Computed values

| Crystal | Space group | Case | Functional | Remark | E_surf [J/m²] |
|---|---|---|---|---|---|
| Tl₄HgS₂ | P-1 | (1 0 0)-oriented surface, 11.6 Å slab | r²SCAN+SOC | doubtful: it includes the strain energy of another functional's geometry | 0.19 |